Formula	Case	Method	Remark	Result
Mo(110) (clean surface)	reaction Hf(NMe2)4 → Hf(NMe2)3* + NMe2* (Hf(NMe2)4 = tetrakis(dimethylamido)hafnium) at a full inhibitor layer of (dimethylamino)trimethylsilane (bound by SiMe3(NMe2) → SiC5H14N* + ½ H2; 2.0 per nm²), 1.54 nm² supercell, gas pressure 10 Pa	transition-state theory on r2SCAN+rVV10	not checked against measurements; the inhibitors move aside, over an unknown barrier; with estimated vibrations	lg(A/s⁻¹) for the forward reaction of the adsorbed reactant, T = 250 °C 9.0; log10 of the rate constant from the adsorbed state in s⁻¹ at 250 °C -2.5
monoclinic HfO2(001) (aminated, bridging NH2: 3.8 nm⁻², bridging OH: 3.8 nm⁻²)	reaction BuSH → SBu* + H* (by S-H scission; BuSH = butanethiol), 1.06 nm² supercell, gas pressure 10 Pa	transition-state theory on r2SCAN+rVV10	this method missed its lab check on sticking probabilities; the slab has a lower form; with estimated vibrations	lg(A/s⁻¹) for the forward reaction of the adsorbed reactant, T = 250 °C 12.5; log10 of the rate constant from the adsorbed state in s⁻¹ at 250 °C 10.6
Cu(111) (clean surface)	reaction SiH3(NiPr2) → C6H16NSi* + H* (by C-H scission; SiH3(NiPr2) = (diisopropylamino)silane) at a full inhibitor layer of butanethiol (bound by BuSH → C4H9S* + ½ H2; 6.1 per nm²), less one molecule per cell,, 1.48 nm² supercell, gas pressure 10 Pa	transition-state theory on r2SCAN+rVV10	not checked against measurements; with estimated vibrations	lg(A/s⁻¹) for the forward reaction of the adsorbed reactant, T = 250 °C 12.4; log10 of the rate constant from the adsorbed state in s⁻¹ at 250 °C -13.0
amorphous Si3N4 with 4.3 NH2 and 4.3 NH per nm²	reaction CoCp(CO)2 → CoC7H5O2* (in which the surface's Si-N bond parts; CoCp(CO)2 = dicarbonyl(cyclopentadienyl)cobalt), 1.16 nm² cell, gas at 10 Pa	transition-state theory on r2SCAN+rVV10	this method missed its lab check on sticking probabilities; its edge-sharing tetrahedra may be unusually reactive; one patch of a glass that a learned potential made; the slab has a lower form; with estimated vibrations	lg(A/s⁻¹) for the forward reaction of the adsorbed reactant, T = 250 °C 10.7; log10 of the rate constant from the adsorbed state in s⁻¹ at 250 °C -4.0
W(110) (clean surface)	reaction [C6H13S]* + HfCp(NMe2)3 → NMe2* + [C6H13S]Hf(C5H5)(NMe2)2 (HfCp(NMe2)3 = (cyclopentadienyl)tris(dimethylamido)hafnium) at a full inhibitor layer of hexanethiol (bound by HexSH → C6H13S* + ½ H2; 6.1 per nm²), less one molecule per cell,, 1.48 nm² supercell, gas pressure 10 Pa	transition-state theory on r2SCAN+rVV10	not checked against measurements; from a constrained structure, not a true saddle; the reference layer relaxed to a lower form; with estimated vibrations	lg(A/s⁻¹) for the forward reaction of the adsorbed reactant, T = 250 °C 8.2; log10 of the rate constant from the adsorbed state in s⁻¹ at 250 °C -59.0
amorphous MoO3 with 4.1 × 10¹⁴ OH/cm² (model of Mo native oxide)	reaction O-[C6H11]* + MoO2Cl2 → O-MoOCl2(O[C6H11])* at a full inhibitor layer of 3-hexyne (bound by hexyne + H* → C6H11*; 2.7 per nm²), 1.46 nm² supercell, gas pressure 10 Pa	transition-state theory on r2SCAN+rVV10	not checked against measurements; one patch of a glass that a learned potential made; with estimated vibrations	lg(A/s⁻¹) for the forward reaction of the adsorbed reactant, T = 400 °C 13.2; log10 of the rate constant from the adsorbed state in s⁻¹ at 400 °C 4.6
bare TiN(100) surface	reaction Ru(EtCp)(dmpd) → Ru(EtCp)* + dmpd* (Ru(EtCp)(dmpd) = (2,4-dimethylpentadienyl)(ethylcyclopentadienyl)ruthenium) at a full inhibitor layer of ethanol (bound by EtOH → C2H5O* + ½ H2; 6.7 per nm²), 1.78 nm² supercell, gas pressure 10 Pa	transition-state theory on r2SCAN+rVV10	not checked against measurements; a surface atom is drawn up, over an unknown barrier; from a constrained structure, not a true saddle; with estimated vibrations	lg(A/s⁻¹) for the forward reaction of the adsorbed reactant, T = 250 °C 13.6; log10 of the rate constant from the adsorbed state in s⁻¹ at 250 °C -55.0
amorphous Al2O3 with 7.2 OH per nm²	reaction [C5H7O2]* + AlMe2(OiPr) → Me* + [C5H7O2]AlMe(OiPr)* (AlMe2(OiPr) = isopropoxodimethylaluminium) at a full inhibitor layer of acetylacetone (enol) (bound by Hacac + OH* → C5H7O2* + H2O; 3.6 per nm²), less one molecule per cell,, 1.11 nm² cell, gas at 10 Pa	transition-state theory on r2SCAN+rVV10	not checked against measurements; a higher saddle may lie on the way; one patch of a glass that a learned potential made; the slab has a lower form; with estimated vibrations	lg(A/s⁻¹) for the forward reaction of the adsorbed reactant, T = 250 °C 13.1; log10 of the rate constant from the adsorbed state in s⁻¹ at 250 °C 0.0
bare Ru(0001)	reaction RuO4 → RuO4* (between the inhibitors) at a full inhibitor layer of CF3COOH (bound by CF3COOH → C2O2F3* + ½ H2; 6.3 per nm²), 1.57 nm² cell, gas at 10 Pa	transition-state theory on r2SCAN+rVV10	not checked against measurements; from a constrained structure, not a true saddle; the inhibitors move aside, over an unknown barrier; the top may be a constrained point on the way into the layer; with estimated vibrations	lg(A/s⁻¹) for the forward reaction of the adsorbed reactant, T = 250 °C 12.1; log10 of the rate constant from the adsorbed state in s⁻¹ at 250 °C -13.1
non-crystalline Ta2O5 with 4.7 surface OH groups per square nanometer	reaction O-H* + Mo(NtBu)2(NMe2)2 → O-Mo(NtBu)(NHtBu)(NMe2)2* (Mo(NtBu)2(NMe2)2 = bis(tert-butylimido)bis(dimethylamido)molybdenum), 1.27 nm² supercell, gas pressure 10 Pa	transition-state theory on r2SCAN+rVV10	this method missed its lab check on sticking probabilities; a lower, reacted state exists; crowded by its periodic images; one patch of a glass that a learned potential made; the slab has a lower form; with estimated vibrations	lg(A/s⁻¹) for the forward reaction of the adsorbed reactant, T = 250 °C 13.1; log10 of the rate constant from the adsorbed state in s⁻¹ at 250 °C 7.1
non-crystalline TiO2 with 4.1 surface OH groups per square nanometer	reaction O-[C4H12NSi]* + Ru(EtCp)2 → O-Ru(EtCp)* + [C4H12NSi]EtCp* (Ru(EtCp)2 = bis(ethylcyclopentadienyl)ruthenium) at a full inhibitor layer of bis(dimethylamino)dimethylsilane (bound by SiMe2(NMe2)2 + H* → SiC4H12N* + C2H7N; 2.0 per nm²), less one molecule per cell,, 1.46 nm² supercell, gas pressure 10 Pa	transition-state theory on r2SCAN+rVV10	not checked against measurements; an unconfirmed saddle; one patch of a glass that a learned potential made; with estimated vibrations	lg(A/s⁻¹) for the forward reaction of the adsorbed reactant, T = 250 °C 12.7; log10 of the rate constant from the adsorbed state in s⁻¹ at 250 °C -22.4
amorphous SiO2 with 4.1 OH per nm²	reaction [C4H12NSi]* + Mo(PhEt)2 → [C4H12NSi]Mo(PhEt)* + PhEt (Mo(PhEt)2 = bis(ethylbenzene)molybdenum) at a full inhibitor layer of bis(dimethylamino)dimethylsilane (bound by SiMe2(NMe2)2 + H* → SiC4H12N* + C2H7N; 2.1 per nm²), less one molecule per cell,, 1.45 nm² cell, gas at 10 Pa	transition-state theory on r2SCAN+rVV10	not checked against measurements; a lower path may exist; from a constrained structure, not a true saddle; one patch of a glass that a learned potential made; the reference layer relaxed to a lower form; the slab has a lower form; with estimated vibrations	lg(A/s⁻¹) for the forward reaction of the adsorbed reactant, T = 250 °C 12.7; log10 of the rate constant from the adsorbed state in s⁻¹ at 250 °C -12.0
H/Ge(100)-(2×1) at one H per dimer atom	reaction Ge-H* + BCl3 → Ge-BCl2* + HCl, 1.28 nm² supercell, gas pressure 10 Pa	transition-state theory on r2SCAN+rVV10	this method missed its lab check on sticking probabilities; with estimated vibrations	lg(A/s⁻¹) for the forward reaction of the adsorbed reactant, T = 250 °C 12.6; log10 of the rate constant from the adsorbed state in s⁻¹ at 250 °C -0.1
m-ZrO2(-111) hydroxylated with 4.5 bridging OH nm⁻²	reaction O-H* + MoCp2H2 → O-MoH(C5H5)2* + H2 (MoCp2H2 = bis(cyclopentadienyl)dihydridomolybdenum), 1.33 nm² supercell, gas pressure 10 Pa	transition-state theory on r2SCAN+rVV10	this method missed its lab check on sticking probabilities; includes a rearrangement of the surface; with estimated vibrations	lg(A/s⁻¹) for the forward reaction of the adsorbed reactant, T = 250 °C 12.6; log10 of the rate constant from the adsorbed state in s⁻¹ at 250 °C -6.9
non-crystalline InGaZnO4 with 6.9 surface OH groups per square nanometer	reaction O-H* + HfCl4 → O-HfCl3* + HCl at a full inhibitor layer of butanethiol (bound by BuSH + OH* → C4H9S* + H2O; 5.2 per nm²), 1.16 nm² supercell, gas pressure 10 Pa	transition-state theory on r2SCAN+rVV10	not checked against measurements; a higher saddle may lie on the way; from a constrained structure, not a true saddle; one patch of a glass that a learned potential made; the slab has a lower form; the true top may be higher; with estimated vibrations	lg(A/s⁻¹) for the forward reaction of the adsorbed reactant, T = 250 °C 13.1; log10 of the rate constant from the adsorbed state in s⁻¹ at 250 °C 2.2